- VSi2 (space group P6222), randomly placed Si vacancies, 12.2 per 100 lattice sites, or 18% of the Si sites, begun with parallel moments: GGA-PBEsol (remark: the lattice partly rebuilt itself on relaxing; a cell changed shape, which a film might not allow) r.m.s. atomic displacement √⟨u²⟩ relative to the lattice sites 0.37 angstrom, largest principal lattice strain in any cell vs. the perfect crystal at the same volume (±2 points) 5.8 %
- orthorhombic dinickel silicide (space group Pnma), randomly distributed F_Ni substitutional defects, 9% of Ni sites, equivalent to 6.2 per 100 total lattice sites: GGA-PBEsol (remark: many defects may have changed form on relaxing) r.m.s. atomic displacement √⟨u²⟩ relative to the lattice sites 0.33 angstrom, largest principal lattice strain in any cell vs. the perfect crystal at the same volume (±2 points) 1.7 %
- CoSi2 (space group Fm-3m), randomly placed Ir atoms on Co sites, 2.9 per 100 lattice sites, or 9% of the Co sites: GGA-PBEsol r.m.s. atomic displacement √⟨u²⟩ relative to the lattice sites 0.07 angstrom, largest principal lattice strain in any cell vs. the perfect crystal at the same volume (±2 points) 0.4 %
- cubic scandium trialuminide (space group Pm-3m), randomly distributed Mo_Sc substitutional defects, 12% of Sc sites, equivalent to 2.9 per 100 total lattice sites: GGA-PBEsol r.m.s. atomic displacement √⟨u²⟩ relative to the lattice sites 0.05 angstrom, largest principal lattice strain in any cell vs. the perfect crystal at the same volume (±2 points) 0.1 %
- tetragonal copper dialuminide (space group I4/mcm), randomly distributed Nb_Al substitutional defects, 9% of Al sites, equivalent to 6.2 per 100 total lattice sites: GGA-PBEsol r.m.s. atomic displacement √⟨u²⟩ relative to the lattice sites 0.18 angstrom, largest principal lattice strain in any cell vs. the perfect crystal at the same volume (±2 points) 1.6 %
- cubic aluminum (space group Fm-3m), randomly distributed S_Al substitutional defects, 2.9 for every 100 atomic sites of the perfect crystal: GGA-PBEsol (remark: many defects may have changed form on relaxing) r.m.s. atomic displacement √⟨u²⟩ relative to the lattice sites 0.16 angstrom, largest principal lattice strain in any cell vs. the perfect crystal at the same volume (±2 points) 1.0 %
- cubic rhodium (space group Fm-3m), randomly distributed Ti_Rh substitutional defects, 12.0 for every 100 atomic sites of the perfect crystal: GGA-PBEsol r.m.s. atomic displacement √⟨u²⟩ relative to the lattice sites 0.05 angstrom, largest principal lattice strain in any cell vs. the perfect crystal at the same volume (±2 points) 0.2 %
- NiAl (space group Pm-3m), randomly placed B atoms on Al sites, 11.8 per 100 lattice sites, or 24% of the Al sites: GGA-PBEsol (remark: the lattice partly rebuilt itself on relaxing; not fully relaxed) r.m.s. atomic displacement √⟨u²⟩ relative to the lattice sites 0.42 angstrom, largest principal lattice strain in any cell vs. the perfect crystal at the same volume (±2 points) 2.1 %
- cubic copper (space group Fm-3m), randomly distributed Hf_Cu substitutional defects, 2.9 for every 100 atomic sites of the perfect crystal: GGA-PBEsol r.m.s. atomic displacement √⟨u²⟩ relative to the lattice sites 0.08 angstrom, largest principal lattice strain in any cell vs. the perfect crystal at the same volume (±2 points) 1.2 %
- Al3Ti (space group I4/mmm), randomly placed interstitial C atoms, D022 structure, 6.2 per 100 lattice sites: GGA-PBEsol r.m.s. atomic displacement √⟨u²⟩ relative to the lattice sites 0.07 angstrom, largest principal lattice strain in any cell vs. the perfect crystal at the same volume (±2 points) 1.5 %, average interstitial–Al coordination number 4, average interstitial–Ti coordination number 2